First-principles data

| crystal | symmetry | theory | density of states within about 0.4 eV of the Fermi level [states/eV per atom] |
|---|---|---|---|
| Co2HfGe2 | Fmmm | HISS+SOC | 0.293 |